Simulation summary

YScAl2N4 (Pmm2), -1.5% uniaxial strain along [100] | r²SCAN+rVV10 | orientationally averaged effective hole mass (harmonic average): 0.432 m₀
alpha-silicon nitride, +0.5% biaxial strain parallel to (0001) | PBE (remark: doubtful) | orientationally averaged effective hole mass (harmonic average): 1.395 m₀
potassium lanthanum zirconium oxide KLaZr₂O₆ (I-42m) | LAK | orientationally averaged effective hole mass (harmonic average): 1.392 m₀
Zn3InGaO6 (R3m), +3.6% biaxial strain in the (0001) plane, other dimensions held | PBEsol (remark: doubtful: the differences between the cells may be largely numerical noise or rounding) | orientationally averaged effective hole mass (harmonic average): 0.844 m₀
Ge₄SSe₃ (Pm), ε_biax = -2.4% in the (001) plane, all other strains zero | rev-vdW-DF2 (remark: doubtful: the gap is so narrow that the bands may be inverted) | orientationally averaged effective hole mass (harmonic average): 0.284 m₀
HgZn3Te4 (Amm2), -3% uniaxial strain along [010] | LDA | orientationally averaged effective hole mass (harmonic average): 0.152 m₀ | strain energy: 5.295 meV/atom | axial stress under uniaxial loading (tensile positive): -1.965 GPa
SiGe (P6₃/mmc) | PBEsol | orientationally averaged effective hole mass (harmonic average): 0.179 m₀
SnSi₆C₇ (R3m) | LAK | orientationally averaged effective hole mass (harmonic average): 0.634 m₀
barium lead zirconium oxide Ba₂PbZr₃O₉ (P4/mmm), under 5 GPa pressure | LAK (remark: doubtful) | orientationally averaged effective hole mass (harmonic average): 1.623 m₀
scandium aluminum gallium nitride Sc₃Al₂GaN₆ (Pmm2), same cell size and shape as Sc₃Al₂InN₆ | vdW-DF2 | orientationally averaged effective hole mass (harmonic average): 0.455 m₀
yttrium aluminum nitride YAl₃N₄ (C2/m), same cell size and shape as YSc₃N₄ | PBE | orientationally averaged effective hole mass (harmonic average): 0.322 m₀
cubic perovskite lead metastannate (Pm-3m) | PBEsol (remark: doubtful) | orientationally averaged effective hole mass (harmonic average): 1.408 m₀